{"formula": "isolated slab with 8 metal-atom layers built from bulk P21/c HfO2 in the (110) orientation", "case": "38 Å² surface cell, 3 H2O added to each of the top and bottom faces", "xc": "one-shot HSE06 on r2SCAN+rVV10 orbitals and geometries", "remark": "not checked against measurements; sensitive to the arrangement of H; the k-mesh can miss a band edge", "ionization energy averaged over both surfaces [eV]": 6.90, "electron affinity E_vac − E_C (avg. of both sides) [eV]": 0.94, "calculated band gap (counting any surface states) [eV]": 5.96}
{"formula": "isolated slab with 2 metal-atom layers built from bulk P21/c ZrO2 in the (-111) orientation", "case": "before adsorption", "xc": "HSE06 on r2SCAN+rVV10 geometries", "remark": "this method missed its lab check; the k-mesh can miss a band edge", "average bulk-referenced IP of the two surfaces [eV]": 7.67}
{"formula": "free-standing (001) nanosheet of β-Ga2O3 (C2/m) containing 5 layers of cations", "case": "clean slab, indexed to a 12.2 × 3.0 × 5.8 Å bulk cell", "xc": "r2SCAN+rVV10", "remark": "not checked against measurements; the k-mesh can miss a band edge", "IE (higher-E_vac face) [eV]": 7.10, "E_vac − E_VBM at the surface with the lower E_vac [eV]": 6.95, "higher-vacuum-level-side electron affinity [eV]": 5.48, "electron affinity χ at the face with the lower vacuum level [eV]": 5.33, "calculated band gap (counting any surface states) [eV]": 1.62}
{"formula": "a free-standing (001) film of 4 cation layers cut from monoclinic (P21/c) Hf0.5Zr0.5O2", "case": "Hf and Zr in alternate planes, bare", "xc": "HSE06 on r2SCAN+rVV10 geometries", "remark": "not checked against measurements; the k-mesh can miss a band edge", "IE (higher-E_vac face) [eV]": 8.07, "E_vac − E_VBM at the surface with the lower E_vac [eV]": 8.02, "higher-vacuum-level-side electron affinity [eV]": 2.98, "electron affinity χ at the face with the lower vacuum level [eV]": 2.94, "calculated band gap (counting any surface states) [eV]": 5.08}
{"formula": "6-cation-layer rutile (P42/mnm) GeO2(100) slab in vacuum", "case": "before adsorption", "xc": "r2SCAN+rVV10", "remark": "the same calculation in HSE06 missed its lab check; the k-mesh can miss a band edge", "average bulk-referenced IP of the two surfaces [eV]": 8.64}
{"formula": "10-cation-layer rutile (P42/mnm) SnO2(100) slab in vacuum", "case": "before adsorption", "xc": "one-shot HSE06 on r2SCAN+rVV10 orbitals and geometries", "remark": "not checked against measurements; the k-mesh can miss a band edge", "ionization energy averaged over both surfaces [eV]": 9.23}